DFT results

Calculations on VWMo (Cm) with r²SCAN yield a hyperbolic bandwidth of 0.00 eV and an average interband dielectric loss factor ε″ over the 800–2500 nm band of 42.

With r²SCAN, we obtain for cubic Ba₁₂AgAu₆ (#204) a bulk modulus of 14 GPa.

Calculations on La2MgHf (P4/mmm) with r²SCAN yield an avg. Bader charge (La) of 0.43 e, an avg. Bader charge (Mg) of -0.23 e and an avg. Bader charge (Hf) of -0.62 e.

Calculations on rhombohedral LiMgPd₄Sn₂ (#166) with r²SCAN yield a Vzz at the Li nucleus of 0.00 ×10²¹ V/m², a Vzz at the Mg nucleus of -0.04 ×10²¹ V/m², an asymmetry parameter of the electric field gradient at Mg of 0.00, a Mg NQCC (absolute value) of 0.211 MHz, a highest NQR transition frequency for Mg of 0.063 MHz and a Vzz at the Sn nucleus of 0.67 ×10²¹ V/m².

Calculations on monoclinic Ba₂PdAg (#11) with r²SCAN yield an average QTAIM atomic volume of Ba of 31.6 Å^3, an average QTAIM atomic volume of Pd of 35.8 Å^3 and an average QTAIM atomic volume of Ag of 34.8 Å^3.

With r²SCAN, we obtain for Y2Re3Si5 (P4/mnc) a product of resistivity and electron mean free path along the least favourable axis of 83.6 ×10⁻¹⁶ Ω m².

With r²SCAN, we obtain for tetragonal La₂ThRe₂N₆ (#139) a L* value of 61, an a* coordinate in CIELAB color space of 6, a CIE 1976 b* coordinate of -2 and a chroma (C*ab) of 6.

Calculations on orthorhombic gadolinium oxycarbonate (#63) with r2SCAN shifted to the HSE06 gap yield an index of refraction along a at a wavelength of 589 nm of 1.83, a refractive index along the b axis at 589 nm of 1.93 and a refractive index at 589 nm for light polarized along c of 1.92.

Calculations on tetragonal TaNb₉ (#123) with r²SCAN yield a hyperbolic bandwidth of 0.00 eV and an average interband dielectric loss factor ε″ over the 800–2500 nm band of 9.2.

With r²SCAN, we obtain for monoclinic Ho₅O₄(TeO₃)₂Cl₃ (#12) an effective electron mass in the b direction of 0.55 m0, a conduction-band effective mass along c of 1.5 m0 and an electron effective mass perpendicular to the bc plane of 37 m0.

Calculations on tetragonal V₄Fe₅Ga (#123) with r²SCAN yield a bulk modulus of 114 GPa.

Calculations on trigonal LaInTeO₆ (#163) with GW (G₀W₀@r2SCAN) yield a calculated energy band gap of 5.4 eV.